Calculated properties

monoclinic WNbVCrC3 (Pm) / r2SCAN / calculated density: 9.340 g/cc / mean nearest-neighbor separation: 2.058 Å / lattice parameter a: 5.150 Å / unit-cell edge length b: 2.973 Å / c-axis lattice parameter: 9.815 Å / conventional-cell β: 100.3 °
PdPtNi2Si2 (P21/m) / r2SCAN / calculated density: 10.42 g/cc / mean nearest-neighbor separation: 2.318 Å / lattice parameter a: 6.035 Å / unit-cell edge length b: 3.551 Å / c-axis lattice parameter: 7.066 Å / conventional-cell β: 90.11 °
TaNbW6S12Se4 (Imm2) / r2SCAN+D3(BJ) / calculated density: 7.607 g/cc / mean nearest-neighbor separation: 2.451 Å / lattice parameter a: 3.231 Å / unit-cell edge length b: 50.13 Å / c-axis lattice parameter: 5.599 Å / average distance between Nb and its 6 nearest neighbours: 2.556 Å
Fe9Al7In5 (P1) / PBEsol / calculated density: 6.800 g/cc / mean nearest-neighbor separation: 2.491 Å / lattice parameter a: 6.349 Å / unit-cell edge length b: 6.501 Å / c-axis lattice parameter: 7.974 Å / average distance between Al and its 6 nearest neighbours: 2.586 Å